Calculated properties

PdAu3In (space group #15), Cd_{In} defect, 1/6 substitution by PBEsol => substitution energy 0.2 eV
CuMnVO4 (space group #63), Ti_{V} defect, 1/4 substitution by r2SCAN (remark: not the ground state) => substitution energy -1.0 eV
defect chalcopyrite manganese gallium selenide, Al_{Mn} defect, 1/5 substitution by r2SCAN => substitution energy 0.9 eV
TaIr2Cu (space group #139), Ru_{Ir} defect, 1/16 substitution by PET-OMAD-S (machine-learned potential) => substitution energy 0.7 eV
Hf3ZrS7Te (space group #156), Se_{S} defect (site 4 of 7), 1/28 substitution by SevenNet-l3i5 (machine-learned potential) (remark: doubtful: it includes the strain energy of another functional's geometry) => substitution energy 0.4 eV
Ni3Ti-type TiPd3, Nb_{Ti} defect (site 1 of 2), 1/12 substitution by HSE06 (remark: doubtful: it includes the strain energy of another functional's geometry) => substitution energy 1.1 eV
La4BiAs2Se (space group #10), Sb_{Bi} defect, 1/4 substitution by MACE-MPA-0 (machine-learned potential) => substitution energy -0.5 eV
Au2ZnGa2 (space group #194), Cd_{Au} defect, 1/12 substitution by PBEsol => substitution energy 0.9 eV
rocksalt niobium carbide, La_{Nb} defect, 1/27 substitution by HSE06 (remark: doubtful) => substitution energy 4.1 eV
Ag2S (space group Cmcm), Cu substituting for Ag (6-fold site), 1 in 16 by r2SCAN+rVV10 => substitution energy -0.1 eV
La4GePTe2 (space group #10), Se_{P} defect, 1/4 substitution by r2SCAN => substitution energy -0.9 eV
MgLaSn (space group #194), As_{Sn} defect, 1/12 substitution by optB88-vdW (remark: doubtful: it includes the strain energy of another functional's geometry) => substitution energy -0.6 eV
Zr3Pd4Ge2Si2 (space group C2/m), As substituting for Si, 1 in 6 by r2SCAN => substitution energy 0.6 eV
TlMnAlF6 (space group #149), O_{F} defect, 1/18 substitution by r2SCAN => substitution energy 2.0 eV
CoPtNi2 (space group #99), Al_{Pt} defect, 1/8 substitution by SevenNet-l3i5 (machine-learned potential) => substitution energy -1.5 eV
strontium tungstate (SrWO4) (space group #15), Pb_{Sr} defect, 1/4 substitution by HSE06 => substitution energy 4.8 eV
TaNb6In (space group Pm-3), Ag substituting for In, 1 in 4 by HSE06 => substitution energy 1.5 eV
GdAg2 (space group #139), La_{Gd} defect, 1/9 substitution by PBEsol => substitution energy 0.3 eV
Nb2Ni9Cu (space group P4/mmm), W substituting for Nb, 1 in 8 by r2SCAN+rVV10+SOC (remark: doubtful: it includes the strain energy of another functional's geometry) => substitution energy 0.9 eV
Lu2FeS4 (space group #227), Br_{S} defect, 1/16 substitution by PBEsol => substitution energy 0.2 eV
V6IrNi (space group Pm-3), Cu substituting for Ir, 1 in 4 by PBEsol => substitution energy 2.3 eV
NiIn6 (space group #123), Al_{In} defect (site 3 of 3), 1/24 substitution by r2SCAN (remark: doubtful: the cells may differ in a second way, such as a distortion that only some of them made, so their differences needn't come from the stated change) => substitution energy 0.0 eV
Pd6InSb (space group P-6m2), Zn substituting for In, 1 in 6 by PET-OMAD-S (machine-learned potential) => substitution energy 0.4 eV
In3Ga3P2As4 (space group #156), Cd_{In} defect (next to 4 P), 1/9 substitution by HSE06 => substitution energy 1.2 eV